First-principles data

When FeCo6Ge [P-6m2] is calculated with r²SCAN, the degree of elongation of the equilibrium particle shape is 1.079, the Wulff shape flatness is 1, the fractional area of the dominant set of symmetry-equivalent faces on the Wulff polyhedron is 39 %, the weighted surface energy of the Wulff shape is 1.82 J m-2, the formation energy of a 5 nm nanoparticle is 0.218 eV atom⁻¹ and the sphericity of the equilibrium crystal shape is 0.93. When Mo2GaC MAX phase [P63/mmc] is calculated with r²SCAN, the degree of elongation of the equilibrium particle shape is 1.38, the Wulff shape flatness is 1, the fractional area of the dominant set of symmetry-equivalent faces on the Wulff polyhedron is 49 %, the weighted surface energy of the Wulff shape is 1.95 J m-2, the formation energy of a 5 nm nanoparticle is 0.081 eV atom⁻¹ and the sphericity of the equilibrium crystal shape is 0.94. We ran r²SCAN on K3IrO4 [#139] and found that its degree of elongation of the equilibrium particle shape is 1, its Wulff shape flatness is 1.415, its fractional area of the dominant set of symmetry-equivalent faces on the Wulff polyhedron is 46 %, its weighted surface energy of the Wulff shape is 0.42 J m-2, its formation energy of a 5 nm nanoparticle is -1.330 eV atom⁻¹ and its sphericity of the equilibrium crystal shape is 0.92. When Y7Ta3O18 [#2] is calculated with r²SCAN, the degree of elongation of the equilibrium particle shape is 1.099, the Wulff shape flatness is 1.11, the fractional area of the dominant set of symmetry-equivalent faces on the Wulff polyhedron is 28 %, the weighted surface energy of the Wulff shape is 1.20 J m-2 and the formation energy of a 5 nm nanoparticle is -3.522 eV atom⁻¹. When AlB2-type BaGa2 [#191] is calculated with r²SCAN, the degree of elongation of the equilibrium particle shape is 1, the Wulff shape flatness is 1, the weighted surface energy of the Wulff shape is 0.67 J m-2, the formation energy of a 5 nm nanoparticle is -0.417 eV atom⁻¹, the sphericity of the equilibrium crystal shape is 0.90 and the contribution of {0001} to the surface area of the equilibrium crystal shape (ECS) is 2 %. We ran r2SCAN+rVV10 on NiTa2O6 [P42/mnm] and found that its degree of elongation of the equilibrium particle shape is 1.24, its Wulff shape flatness is 1, its fractional area of the dominant set of symmetry-equivalent faces on the Wulff polyhedron is 38 %, its weighted surface energy of the Wulff shape is 1.544 J m-2, its formation energy of a 5 nm nanoparticle is -2.599 eV atom⁻¹ and its sphericity of the equilibrium crystal shape is 0.94. When Cs2MnS2 [Ibam] is calculated with r2SCAN+rVV10, the degree of elongation of the equilibrium particle shape is 1.78, the Wulff shape flatness is 1.132, the fractional area of the dominant set of symmetry-equivalent faces on the Wulff polyhedron is 39 %, the weighted surface energy of the Wulff shape is 0.32 J m-2, the formation energy of a 5 nm nanoparticle is -1.279 eV atom⁻¹ and the sphericity of the equilibrium crystal shape is 0.87. When LaTeCl [#62] is calculated with r2SCAN+rVV10, the degree of elongation of the equilibrium particle shape is 1, the Wulff shape flatness is 1.07, the fractional area of the dominant set of symmetry-equivalent faces on the Wulff polyhedron is 24 %, the weighted surface energy of the Wulff shape is 0.65 J m-2, the formation energy of a 5 nm nanoparticle is -2.223 eV atom⁻¹ and the sphericity of the equilibrium crystal shape is 0.949.